{"compound": "Y2GeO5(001) surface", "space_group": "#15", "system": "Y termination above O, from the bulk band edges", "method": "HSE06", "electron affinity [eV]": 0.96}
{"compound": "Cr2Te4O11", "space_group": "P21/c", "system": "(100) surface, ending in O over Te, O and O, from the bulk band edges", "method": "HSE06", "electron affinity [eV]": 3.74}
{"compound": "Ba2Pt3O8(110) surface", "space_group": "#12", "system": "O termination above O and Ba, from the bulk band edges", "method": "r2SCAN", "electron affinity [eV]": 2.82}
{"compound": "CuGa4AlTe8(101) surface", "space_group": "#111", "system": "2 Te termination above 2 Ga, from the bulk band edges", "method": "r2SCAN+rVV10", "electron affinity [eV]": 4.64}
{"compound": "SrAs2O4(40-1) surface", "space_group": "#5", "system": "As termination above O, O, O, As, Sr, O and As, from the bulk band edges", "method": "r2SCAN+rVV10", "electron affinity [eV]": 2.06}
{"compound": "BaZnO2(01-12) surface", "space_group": "#152", "system": "O termination above O and Zn, from the bulk band edges", "method": "r2SCAN", "electron affinity [eV]": 2.22}
{"compound": "antifluorite Rb2Se(111) surface", "system": "Rb termination above Se, from the bulk band edges", "method": "HSE06", "electron affinity [eV]": 0.84}
{"compound": "MnSc2S4(100) surface", "space_group": "#227", "system": "a half-occupied layer of Mn termination above Sc2S4, from the bulk band edges", "method": "HSE06", "electron affinity [eV]": 3.95}
{"compound": "AgCuAl2Te4(102) surface", "space_group": "#82", "system": "Te termination above AgCuAl2Te3, from the bulk band edges", "method": "r2SCAN+rVV10", "electron affinity [eV]": 3.53}
{"compound": "Cd2Ge2AsP3", "space_group": "C2", "system": "(11-1) surface, ending in P over Ge, from the bulk band edges", "method": "r2SCAN", "electron affinity [eV]": 4.37}
{"compound": "Cd2OSe(102) surface", "space_group": "#122", "system": "Cd termination above Cd2O2Se2, from the bulk band edges", "method": "r2SCAN", "electron affinity [eV]": 5.51}
{"compound": "Cu2GaAlSe2S2", "space_group": "C2", "system": "(001) surface, ending in CuAlS2 over CuGaSe2, from the bulk band edges", "method": "r2SCAN", "electron affinity [eV]": 4.05}